Relaxed structures from a DFT study of interstitial C near the interface of nitrided SiO2 on the polar faces of 4H-SiC

They can include metastable forms and reference structures, such as a clean host or a free molecule. Learned potentials proposed many of the starting structures, and made any amorphous part.

A periodic cell (C84H3N13O62Si122, charge -2), relaxed in r2SCAN:
284
Lattice="11.0972 0 0 -0.4268 11.089 0 -0.4669 -0.38 26.8402" pbc="T T T"
C 7.996 0.705 0.537
C 2.041 2.066 0.698
C 6.353 6.519 0.746
C 3.303 7.287 0.679
C 0.224 7.95 0.675
C 10.142 2.942 0.788
N 5.417 9.565 0.849
N 5.019 1.381 0.909
C 1.23 5.06 0.851
N 8.388 8.787 0.87
N 2.464 10.253 0.917
N 10.557 10.975 0.877
N 7.108 3.611 0.958
N 4.208 4.289 0.958
N 9.265 5.826 0.988
Si 1.592 0.33 1.347
Si 9.743 1.136 1.308
Si 5.041 7.853 1.281
Si 2.014 8.55 1.317
Si 10.06 9.292 1.292
Si 7.115 10.005 1.253
Si 6.692 1.907 1.352
Si 3.773 2.593 1.36
Si 0.777 3.336 1.424
Si 8.79 4.14 1.431
Si 5.856 4.779 1.435
Si 2.958 5.516 1.424
Si 8.062 7.077 1.397
Si 4.152 10.76 1.357
Si -0.143 6.252 1.461
C 1.598 0.392 3.217
C 9.696 1.135 3.202
C 6.724 1.859 3.232
C 3.728 2.596 3.247
C 5.01 7.771 3.187
C 2.021 8.491 3.196
C 10.147 9.241 3.193
C 7.14 10.028 3.17
C 4.157 10.736 3.234
C 0.759 3.335 3.283
C 8.845 4.09 3.289
C 5.869 4.83 3.294
C 2.897 5.564 3.285
C -0.102 6.287 3.302
C 7.991 7.056 3.259
Si 0.766 9.747 3.836
Si 8.847 10.487 3.843
Si 6.29 0.142 3.877
Si 3.302 0.874 3.887
Si 0.315 1.603 3.884
Si 8.42 2.354 3.893
Si 5.441 3.091 3.901
Si 2.466 3.83 3.916
Si 10.561 4.563 3.925
Si 7.571 5.33 3.924
Si 4.596 6.063 3.908
Si 1.606 6.791 3.905
Si 9.701 7.534 3.894
Si 6.714 8.296 3.858
Si 3.732 9.007 3.859
C 0.806 9.752 5.687
C 8.841 10.472 5.738
C 6.288 0.14 5.768
C 3.308 0.884 5.77
C 0.312 1.604 5.767
C 8.424 2.351 5.775
C 5.447 3.093 5.782
C 2.458 3.835 5.792
C 10.56 4.57 5.795
C 7.568 5.326 5.797
C 4.59 6.061 5.79
C 1.601 6.796 5.79
C 9.693 7.533 5.761
C 6.705 8.276 5.756
C 3.744 9.005 5.756
Si 10.203 9.27 6.317
Si 1.601 0.373 6.409
Si 9.703 1.097 6.398
Si 6.723 1.855 6.424
Si 3.742 2.602 6.416
Si 0.742 3.331 6.414
Si 8.844 4.085 6.414
Si 5.863 4.82 6.426
Si 2.883 5.565 6.422
Si -0.123 6.316 6.41
Si 7.987 7.057 6.424
Si 5.012 7.782 6.425
Si 2.042 8.521 6.418
Si 7.128 9.987 6.411
Si 4.15 10.736 6.411
C -0.487 9.349 8.037
C 1.63 0.433 8.277
C 9.686 1.097 8.256
C 6.721 1.849 8.312
C 3.753 2.62 8.29
C 0.74 3.343 8.289
C 8.833 4.099 8.283
C 5.84 4.797 8.309
C 2.881 5.557 8.297
C -0.134 6.319 8.277
C 7.926 7.003 8.304
C 5.014 7.758 8.316
C 2.131 8.498 8.305
C 7 9.993 8.282
C 4.111 10.747 8.303
Si -0.103 -0.107 8.929
Si 8.002 0.577 8.946
Si 5.003 1.369 8.941
Si 2.06 2.1 8.894
Si 10.091 2.828 8.865
Si 7.138 3.58 8.939
Si 1.155 5.101 8.892
Si 9.263 5.838 8.947
Si 0.404 8.028 8.892
Si 5.347 9.507 8.95
Si 4.145 4.321 8.952
Si 6.255 6.503 8.953
Si 3.328 7.269 8.962
Si 2.417 10.256 8.95
Si 8.064 8.698 9.1
C 9.646 9.31 9.157
C 10.074 2.842 10.717
C 4.987 1.366 10.842
C 2.055 2.085 10.758
C 7.132 3.59 10.838
C 1.155 5.101 10.752
C 0.334 7.994 10.816
C -0.058 -0.014 10.864
C 7.983 0.606 10.852
C 4.136 4.321 10.865
C 9.252 5.819 10.852
C 6.239 6.507 10.857
C 3.278 7.265 10.872
C 5.352 9.492 10.861
C 2.405 10.24 10.876
C 8.174 8.71 10.989
Si 10.024 9.273 11.017
Si 0.725 3.331 11.153
Si 9.721 1.134 11.444
Si 6.7 1.86 11.449
Si 8.862 4.072 11.439
Si 1.586 0.412 11.532
Si 3.698 2.601 11.471
Si 5.846 4.802 11.492
Si 2.832 5.541 11.489
Si -0.122 6.303 11.475
Si 7.926 7.008 11.52
Si 4.97 7.746 11.503
Si 1.972 8.5 11.495
Si 7.039 9.998 11.536
Si 4.104 10.732 11.477
C 0.721 3.327 12.881
C 6.67 1.883 13.328
C 9.711 1.172 13.352
C 3.677 2.61 13.391
C 8.889 4.05 13.367
C 5.889 4.824 13.416
C 2.812 5.504 13.437
C -0.141 6.263 13.442
C 7.969 7.029 13.378
C 4.952 7.724 13.433
C 1.955 8.493 13.389
C 10.085 9.316 13.4
C 7.07 10.021 13.413
C 4.115 10.722 13.379
C 1.584 0.424 13.531
Si 0.341 1.837 13.907
Si 8.4 2.355 13.932
Si 2.198 3.738 13.896
Si -0.385 4.393 13.894
Si 9.665 7.615 13.949
Si 3.665 8.989 13.941
Si 8.815 10.531 13.948
Si 6.233 0.164 13.981
Si 3.311 0.889 14.036
Si 5.407 3.125 13.999
Si 7.651 5.312 13.968
Si 6.678 8.262 14.012
Si 4.537 5.967 14.059
Si 1.55 6.742 14.076
Si 0.66 9.741 14.056
C 0.722 3.312 15.2
H 6.667 8.242 15.496
O 8.37 2.207 15.581
O 7.947 5.396 15.594
O 3.486 8.948 15.574
O 8.544 10.75 15.605
N 6.283 0.424 15.73
O 3.623 0.984 15.67
O 4.543 5.695 15.715
N 9.506 7.745 15.692
N 5.361 3.113 15.773
N 0.728 9.432 15.842
N 1.627 6.8 15.872
Si 7.918 0.763 16.196
Si 5.046 1.477 16.314
H 0.706 3.294 16.29
Si 2.121 8.449 16.291
Si 8.99 6.296 16.443
Si 4.996 4.505 16.735
O 10.362 5.427 16.746
Si -0.628 8.762 16.699
Si 0.612 6.261 17.179
O 6.099 5.17 17.744
O 7.922 0.887 17.786
O 3.896 3.948 17.846
O 8.233 6.747 17.779
O 0.028 7.682 17.751
O 2.588 8.429 17.829
O 9.743 9.669 17.845
O 4.9 1.531 17.94
Si 6.875 6.342 18.529
O 1.174 5.661 18.614
O 5.967 7.679 18.699
O 0.288 0.639 18.823
Si 3.989 2.608 18.761
O 2.509 2.004 18.998
Si 10.007 10.463 19.213
Si 7.629 0.394 19.277
O 6.04 10.344 19.341
Si 2.473 8.858 19.358
O 2.087 10.43 19.403
Si 1.721 0.742 19.575
Si 5.541 8.839 19.743
O 9.013 -0.22 19.806
O 7.424 5.81 19.953
Si 0.685 6.387 20.014
O 3.953 8.779 20
O 10.142 6.223 20.119
O 1.44 7.844 20.111
O 7.406 1.738 20.151
O 4.628 2.832 20.225
O -0.382 9.803 20.56
Si 8.805 5.527 20.748
O 8.93 3.897 20.872
O 1.397 0.87 21.175
O 6.226 8.443 21.15
Si 7.924 2.711 21.346
O 1.189 5.652 21.38
Si 5.133 2.62 21.738
Si 0.204 10.667 21.824
O 6.555 3.384 21.92
O 5.439 1.074 22.145
O 8.582 6.146 22.218
O 7.591 10.426 22.159
O 8.664 1.834 22.496
Si 6.604 9.205 22.506
O 3.987 3.117 22.748
O 10.522 0.025 22.781
O 1.267 9.905 22.785
Si 8.969 0.324 23.003
Si 1.292 5.786 22.981
O 5.31 9.812 23.252
O 2.343 6.929 23.424
Si 5.285 0.244 23.529
O 1.836 4.379 23.534
Si 7.736 6.611 23.491
O 7.34 8.165 23.455
O 6.406 5.703 23.653
O -0.099 6.127 23.719
O 3.722 0.231 23.856
Si 3.186 3.666 24.028
Si 2.04 10.361 24.145
O 8.617 0.005 24.566
O 4.596 7.321 24.643
O 6.146 0.877 24.765
O 4.205 4.685 24.761
Si 5.301 5.867 24.814
O 8.643 6.533 24.805
Si 3 7.525 24.769
O 2.582 9.06 24.91
O 2.651 2.534 25.049
O 1.509 0.136 25.105
Si 10.134 6.048 25.09
O -0.048 2.158 25.191
O 8.28 2.364 25.333
O 9.989 4.463 25.437
Si 7.605 0.866 25.517
Si 1.429 1.656 25.675
Si 9.743 2.908 25.817
O 2.556 6.695 26.095
O -0.272 7.145 26.099
O 6.13 5.878 26.189
H 0.811 4.684 26.601

A periodic cell (C84H3N13O62Si122, charge -1, net moment 1 μB), relaxed in r2SCAN:
284
Lattice="11.0972 0 0 -0.4268 11.089 0 -0.4669 -0.38 26.8402" pbc="T T T"
C 7.994 0.694 0.54
C 2.034 2.05 0.707
C 6.352 6.502 0.738
C 3.295 7.278 0.678
C 0.215 7.94 0.675
C 10.137 2.932 0.79
C 1.224 5.046 0.845
N 5.417 9.556 0.847
N 5.018 1.371 0.903
N 8.383 8.777 0.878
N 2.457 10.242 0.925
N 10.551 10.963 0.89
N 7.106 3.596 0.963
N 4.208 4.269 0.951
N 9.255 5.811 0.985
Si 9.737 1.127 1.307
Si 6.69 1.893 1.349
Si 5.042 7.839 1.258
Si 2.002 8.542 1.32
Si 10.054 9.28 1.294
Si 7.112 9.998 1.25
Si 4.15 10.753 1.344
Si 1.585 0.315 1.357
Si 3.77 2.577 1.354
Si 0.771 3.324 1.422
Si 8.785 4.126 1.429
Si 5.853 4.764 1.428
Si 2.958 5.499 1.405
Si -0.154 6.238 1.447
Si 8.058 7.064 1.395
C 1.585 0.369 3.243
C 9.691 1.126 3.208
C 6.718 1.846 3.238
C 3.724 2.576 3.247
C 5.017 7.753 3.164
C 2.005 8.483 3.212
C 10.134 9.231 3.204
C 7.137 10.021 3.177
C 4.154 10.73 3.22
C 0.752 3.325 3.284
C 8.841 4.079 3.293
C 5.868 4.815 3.292
C 2.901 5.541 3.264
C -0.117 6.274 3.289
C 7.995 7.045 3.267
Si 6.717 8.286 3.849
Si 3.747 8.997 3.817
Si 8.844 10.481 3.848
Si 6.281 0.13 3.877
Si 3.296 0.854 3.886
Si 0.306 1.597 3.886
Si 8.414 2.345 3.891
Si 5.434 3.078 3.897
Si 2.464 3.811 3.904
Si 10.556 4.556 3.922
Si 7.567 5.319 3.92
Si 4.595 6.05 3.892
Si 1.6 6.751 3.863
Si 9.704 7.529 3.9
Si 0.73 9.729 3.871
C 1.599 6.732 5.722
C 3.772 8.992 5.689
C 6.271 0.129 5.78
C 3.294 0.855 5.778
C 0.301 1.602 5.775
C 8.415 2.347 5.782
C 5.437 3.082 5.784
C 2.457 3.806 5.782
C 10.556 4.573 5.801
C 7.568 5.318 5.798
C 4.593 6.048 5.781
C 9.705 7.532 5.784
C 6.723 8.273 5.753
C 0.742 9.72 5.777
C 8.84 10.478 5.751
Si 2.072 8.457 6.265
Si 1.587 0.367 6.408
Si 9.692 1.107 6.401
Si 6.709 1.849 6.418
Si 3.733 2.577 6.413
Si 0.739 3.336 6.411
Si 8.842 4.081 6.41
Si 5.863 4.811 6.422
Si 2.889 5.529 6.401
Si -0.103 6.316 6.416
Si 8.001 7.043 6.42
Si 5.029 7.77 6.4
Si 10.119 9.251 6.421
Si 7.126 9.994 6.407
Si 4.129 10.701 6.415
C 2.362 8.195 7.996
C 1.543 0.452 8.276
C 9.676 1.117 8.281
C 6.7 1.854 8.307
C 3.74 2.566 8.292
C 0.726 3.381 8.29
C 8.834 4.092 8.281
C 5.867 4.802 8.31
C 2.917 5.452 8.278
C -0.108 6.357 8.302
C 8.02 7.038 8.313
C 5.111 7.741 8.29
C 10.022 9.298 8.302
C 7.081 10.005 8.301
C 4.088 10.697 8.325
Si 7.975 0.629 8.941
Si 4.996 1.34 8.949
Si 2.013 2.134 8.896
Si 10.094 2.848 8.876
Si 7.14 3.582 8.941
Si 1.178 5.129 8.909
Si 9.293 5.804 8.943
Si 6.335 6.522 8.948
Si 3.465 7.117 8.904
Si 8.354 8.792 8.947
Si -0.134 -0.091 8.952
Si 4.17 4.268 8.953
Si 5.388 9.48 8.961
Si 0.074 8.075 9.111
C 1.699 8.786 9.121
Si 2.36 10.437 9.111
C 10.081 2.847 10.728
C 7.977 0.64 10.843
C 4.999 1.38 10.847
C 2.024 2.114 10.762
C 7.137 3.597 10.838
C 1.155 5.138 10.774
C 9.259 5.792 10.847
C 6.288 6.542 10.843
C 3.331 7.226 10.81
C 8.369 8.799 10.847
C -0.119 -0.087 10.868
C 4.152 4.318 10.861
C 5.383 9.495 10.865
C 0.115 7.998 10.994
C 2.435 10.392 10.993
Si 0.721 3.369 11.177
Si 1.955 8.528 11.15
Si 7.987 7.055 11.449
Si 9.699 1.155 11.454
Si 6.695 1.882 11.457
Si 3.698 2.605 11.475
Si 8.855 4.068 11.451
Si 5.864 4.825 11.484
Si 2.853 5.551 11.491
Si 4.981 7.745 11.492
Si 10.059 9.303 11.543
Si 7.087 10.01 11.474
Si 4.141 10.765 11.524
Si 1.567 0.455 11.572
Si -0.158 6.274 11.554
C 0.715 3.344 12.904
C 6.673 1.893 13.332
C 7.99 7.071 13.318
C 1.953 8.493 13.312
C 9.708 1.189 13.36
C 3.676 2.619 13.39
C 8.889 4.063 13.376
C 5.896 4.841 13.404
C 2.819 5.513 13.432
C 4.959 7.73 13.412
C 10.082 9.342 13.439
C 7.096 10.025 13.368
C 4.138 10.728 13.402
C 1.565 0.444 13.545
C -0.147 6.249 13.491
Si 0.341 1.857 13.939
Si 8.392 2.377 13.944
Si 2.201 3.754 13.905
Si -0.386 4.396 13.941
Si 7.652 5.345 13.938
Si 3.643 8.98 13.901
Si 6.244 0.169 13.982
Si 3.319 0.897 14.037
Si 5.41 3.139 13.999
Si 9.666 7.599 13.979
Si 6.68 8.274 13.981
Si 8.788 10.575 13.982
Si 4.54 5.979 14.055
Si 1.565 6.771 14.056
Si 0.724 9.736 14.056
C 0.722 3.317 15.227
H 6.691 8.257 15.463
O 3.492 8.935 15.542
O 8.375 2.224 15.59
O 7.94 5.468 15.559
O 8.536 10.768 15.619
N 6.295 0.433 15.728
O 3.624 0.991 15.668
O 4.548 5.701 15.706
N 9.495 7.79 15.695
N 5.364 3.121 15.767
N 0.742 9.432 15.825
N 1.63 6.799 15.862
Si 7.913 0.789 16.219
Si 5.047 1.485 16.313
H 0.713 3.292 16.316
Si 2.139 8.438 16.279
Si 8.981 6.333 16.446
Si 4.999 4.515 16.736
O 10.348 5.454 16.724
Si -0.61 8.784 16.706
Si 0.613 6.266 17.17
O 6.112 5.179 17.73
O 0.032 7.69 17.74
O 7.921 0.906 17.802
O 3.904 3.954 17.845
O 8.222 6.778 17.777
O 2.601 8.431 17.816
O 9.772 9.703 17.838
O 4.905 1.54 17.935
Si 6.869 6.353 18.532
O 1.164 5.661 18.603
O 5.95 7.681 18.702
Si 3.994 2.615 18.765
O 0.273 0.675 18.851
O 2.514 2.01 18.994
Si 10.011 10.481 19.224
Si 7.623 0.394 19.291
Si 2.466 8.863 19.346
O 6.028 10.35 19.334
O 2.066 10.432 19.368
Si 1.722 0.752 19.579
Si 5.53 8.847 19.745
O 9.002 -0.242 19.803
O 7.427 5.81 19.946
Si 0.684 6.385 20.01
O 3.941 8.795 20
O 10.141 6.22 20.113
O 1.435 7.845 20.092
O 7.408 1.734 20.167
O 4.633 2.834 20.228
O -0.377 9.812 20.563
Si 8.805 5.526 20.747
O 8.928 3.897 20.874
O 6.222 8.453 21.148
O 1.424 0.864 21.185
Si 7.924 2.713 21.358
O 1.192 5.657 21.377
Si 5.133 2.619 21.744
Si 0.213 10.669 21.83
O 6.553 3.383 21.929
O 5.437 1.071 22.148
O 8.579 6.148 22.214
O 7.591 10.432 22.165
O 8.666 1.839 22.509
Si 6.604 9.208 22.506
O 10.528 0.034 22.779
O 3.984 3.112 22.753
O 1.266 9.896 22.793
Si 8.974 0.326 23.007
Si 1.295 5.784 22.979
O 5.307 9.809 23.255
O 2.353 6.921 23.427
Si 5.281 0.24 23.53
O 1.832 4.374 23.533
Si 7.731 6.611 23.485
O 7.339 8.166 23.453
O 6.396 5.707 23.646
O -0.096 6.128 23.718
O 3.719 0.228 23.863
Si 3.181 3.66 24.032
Si 2.04 10.354 24.15
O 8.625 0.005 24.572
O 4.595 7.313 24.687
O 6.144 0.87 24.769
O 4.198 4.68 24.768
Si 5.301 5.856 24.817
O 8.636 6.524 24.8
Si 2.996 7.519 24.776
O 2.584 9.056 24.918
O 1.507 0.126 25.114
O 2.642 2.533 25.059
Si 10.129 6.044 25.082
O -0.053 2.148 25.198
O 8.272 2.363 25.341
O 9.989 4.459 25.438
Si 7.603 0.861 25.514
Si 1.424 1.645 25.676
Si 9.738 2.904 25.815
O 2.525 6.695 26.099
O -0.287 7.142 26.101
O 6.145 5.845 26.188
H 0.799 4.665 26.595

A periodic cell (C84H3N13O62Si122, charge -1, net moment 1 μB), relaxed in r2SCAN:
284
Lattice="11.0972 0 0 -0.4268 11.089 0 -0.4669 -0.38 26.8402" pbc="T T T"
C 7.994 0.695 0.54
C 2.035 2.05 0.707
C 6.352 6.502 0.738
C 3.295 7.278 0.678
C 0.215 7.94 0.675
C 10.138 2.932 0.789
C 1.224 5.046 0.845
N 5.417 9.556 0.847
N 5.018 1.371 0.903
N 8.383 8.777 0.878
N 2.458 10.242 0.925
N 10.551 10.963 0.89
N 7.106 3.596 0.962
N 4.208 4.269 0.951
N 9.255 5.811 0.984
Si 9.738 1.127 1.307
Si 6.69 1.894 1.349
Si 5.042 7.839 1.258
Si 2.002 8.542 1.32
Si 10.054 9.281 1.293
Si 7.112 9.998 1.25
Si 4.15 10.753 1.343
Si 1.585 0.315 1.357
Si 3.77 2.577 1.354
Si 0.772 3.324 1.421
Si 8.785 4.126 1.428
Si 5.854 4.764 1.428
Si 2.959 5.498 1.405
Si -0.154 6.238 1.447
Si 8.059 7.065 1.395
C 1.585 0.369 3.243
C 9.691 1.126 3.208
C 6.718 1.846 3.237
C 3.724 2.576 3.247
C 5.017 7.754 3.164
C 2.006 8.483 3.212
C 10.134 9.232 3.204
C 7.137 10.021 3.177
C 4.154 10.73 3.22
C 0.753 3.325 3.284
C 8.841 4.079 3.293
C 5.868 4.815 3.292
C 2.901 5.541 3.264
C -0.117 6.274 3.288
C 7.995 7.045 3.266
Si 6.717 8.287 3.849
Si 3.747 8.997 3.817
Si 8.844 10.481 3.847
Si 6.281 0.131 3.877
Si 3.296 0.854 3.885
Si 0.306 1.597 3.886
Si 8.414 2.345 3.89
Si 5.434 3.078 3.897
Si 2.464 3.811 3.903
Si 10.556 4.556 3.922
Si 7.567 5.32 3.92
Si 4.595 6.05 3.892
Si 1.6 6.751 3.862
Si 9.704 7.529 3.9
Si 0.73 9.729 3.871
C 1.599 6.732 5.721
C 3.772 8.992 5.689
C 6.271 0.129 5.78
C 3.294 0.855 5.778
C 0.301 1.602 5.774
C 8.415 2.347 5.782
C 5.437 3.082 5.784
C 2.457 3.806 5.781
C 10.556 4.574 5.801
C 7.568 5.319 5.798
C 4.594 6.049 5.78
C 9.705 7.532 5.784
C 6.723 8.273 5.753
C 0.742 9.72 5.777
C 8.84 10.478 5.751
Si 2.072 8.457 6.265
Si 1.587 0.367 6.408
Si 9.692 1.107 6.401
Si 6.709 1.849 6.418
Si 3.733 2.577 6.413
Si 0.739 3.336 6.411
Si 8.842 4.081 6.409
Si 5.863 4.812 6.422
Si 2.889 5.529 6.401
Si -0.103 6.316 6.416
Si 8.001 7.044 6.419
Si 5.029 7.771 6.4
Si 10.119 9.252 6.421
Si 7.126 9.994 6.407
Si 4.129 10.702 6.415
C 2.362 8.195 7.996
C 1.543 0.453 8.276
C 9.676 1.118 8.281
C 6.7 1.855 8.307
C 3.74 2.566 8.291
C 0.725 3.381 8.29
C 8.834 4.093 8.28
C 5.867 4.803 8.31
C 2.917 5.453 8.278
C -0.108 6.357 8.302
C 8.02 7.038 8.313
C 5.111 7.742 8.29
C 10.022 9.298 8.302
C 7.081 10.005 8.301
C 4.088 10.697 8.324
Si 7.975 0.63 8.941
Si 4.996 1.341 8.949
Si 2.013 2.135 8.896
Si 10.094 2.849 8.876
Si 7.14 3.583 8.941
Si 1.178 5.13 8.908
Si 9.293 5.805 8.943
Si 6.335 6.522 8.948
Si 3.465 7.118 8.904
Si 8.354 8.792 8.947
Si -0.134 -0.091 8.952
Si 4.17 4.269 8.952
Si 5.388 9.481 8.96
Si 0.074 8.075 9.11
C 1.699 8.787 9.121
Si 2.36 10.438 9.111
C 10.081 2.848 10.728
C 7.977 0.641 10.843
C 4.999 1.38 10.847
C 2.024 2.115 10.762
C 7.136 3.598 10.838
C 1.155 5.138 10.773
C 9.259 5.793 10.847
C 6.288 6.542 10.843
C 3.331 7.227 10.809
C 8.368 8.799 10.847
C -0.119 -0.087 10.868
C 4.152 4.319 10.861
C 5.383 9.496 10.864
C 0.114 7.998 10.994
C 2.435 10.393 10.993
Si 1.955 8.528 11.149
Si 0.721 3.37 11.176
Si 7.987 7.055 11.449
Si 9.698 1.156 11.454
Si 6.695 1.883 11.457
Si 3.698 2.606 11.475
Si 8.855 4.069 11.451
Si 5.864 4.826 11.484
Si 2.853 5.551 11.491
Si 4.981 7.746 11.492
Si 10.059 9.303 11.543
Si 7.087 10.011 11.473
Si 4.141 10.765 11.524
Si 1.567 0.456 11.572
Si -0.158 6.274 11.554
C 0.714 3.345 12.904
C 6.673 1.894 13.332
C 7.99 7.072 13.318
C 1.953 8.493 13.312
C 9.708 1.19 13.36
C 3.676 2.619 13.39
C 8.889 4.064 13.376
C 5.896 4.842 13.404
C 2.819 5.514 13.431
C 4.959 7.73 13.411
C 10.082 9.343 13.438
C 7.096 10.025 13.368
C 4.137 10.729 13.402
C 1.565 0.445 13.545
C -0.148 6.25 13.491
Si 0.341 1.858 13.938
Si 8.392 2.377 13.944
Si 2.201 3.755 13.905
Si -0.386 4.397 13.941
Si 7.652 5.346 13.938
Si 3.644 8.98 13.901
Si 6.244 0.169 13.982
Si 3.318 0.898 14.037
Si 5.409 3.14 14
Si 9.666 7.6 13.979
Si 6.68 8.275 13.98
Si 8.788 10.575 13.982
Si 4.54 5.98 14.055
Si 1.564 6.772 14.056
Si 0.725 9.736 14.055
C 0.722 3.318 15.227
H 6.691 8.258 15.463
O 3.493 8.934 15.542
O 8.375 2.224 15.591
O 7.939 5.471 15.559
O 8.536 10.768 15.619
N 6.294 0.433 15.728
O 3.623 0.991 15.668
O 4.548 5.701 15.706
N 9.495 7.792 15.696
N 5.363 3.121 15.768
N 0.743 9.432 15.825
N 1.629 6.799 15.861
Si 7.912 0.789 16.219
Si 5.046 1.485 16.314
H 0.713 3.293 16.316
Si 2.14 8.438 16.279
Si 8.98 6.336 16.447
Si 4.999 4.515 16.736
O 10.346 5.456 16.725
Si -0.609 8.786 16.705
Si 0.612 6.267 17.17
O 6.113 5.179 17.73
O 0.032 7.691 17.74
O 7.922 0.904 17.802
O 3.904 3.954 17.847
O 8.219 6.781 17.777
O 2.601 8.429 17.816
O 9.776 9.706 17.838
O 4.904 1.539 17.935
Si 6.867 6.354 18.533
O 1.163 5.661 18.603
O 5.946 7.679 18.705
Si 3.993 2.614 18.766
O 0.268 0.679 18.858
O 2.513 2.01 18.996
Si 10.01 10.481 19.226
Si 7.621 0.391 19.29
Si 2.463 8.864 19.345
O 6.025 10.349 19.331
O 2.061 10.432 19.363
Si 1.72 0.753 19.581
Si 5.526 8.847 19.745
O 8.997 -0.25 19.804
O 7.426 5.811 19.947
Si 0.683 6.385 20.01
O 3.937 8.798 20.001
O 10.14 6.22 20.113
O 1.433 7.846 20.091
O 7.409 1.731 20.167
O 4.633 2.831 20.229
O -0.377 9.811 20.564
Si 8.805 5.524 20.747
O 8.928 3.895 20.869
O 6.218 8.455 21.149
O 1.427 0.861 21.188
Si 7.925 2.712 21.357
O 1.193 5.658 21.377
Si 5.135 2.618 21.745
Si 0.213 10.668 21.832
O 6.555 3.383 21.928
O 5.44 1.071 22.15
O 8.58 6.141 22.215
O 7.592 10.431 22.167
O 8.668 1.839 22.508
Si 6.604 9.208 22.507
O 10.529 0.034 22.78
O 3.987 3.111 22.755
O 1.266 9.893 22.795
Si 8.975 0.326 23.008
Si 1.296 5.784 22.979
O 5.309 9.808 23.259
O 2.353 6.922 23.427
Si 5.282 0.24 23.532
O 1.834 4.374 23.532
Si 7.731 6.608 23.485
O 7.34 8.163 23.45
O 6.396 5.705 23.647
O -0.095 6.128 23.718
O 3.719 0.228 23.861
Si 3.182 3.66 24.032
Si 2.041 10.353 24.15
O 8.624 0.005 24.573
O 4.596 7.312 24.686
O 6.144 0.87 24.771
O 4.198 4.679 24.769
Si 5.302 5.855 24.817
O 8.637 6.524 24.8
Si 2.997 7.519 24.777
O 2.587 9.056 24.918
O 1.508 0.125 25.114
O 2.642 2.533 25.058
Si 10.13 6.044 25.082
O -0.053 2.148 25.198
O 8.272 2.363 25.34
O 9.99 4.459 25.438
Si 7.603 0.862 25.515
Si 1.424 1.645 25.676
Si 9.738 2.904 25.814
O 2.525 6.695 26.099
O -0.286 7.142 26.101
O 6.145 5.845 26.188
H 0.799 4.665 26.595
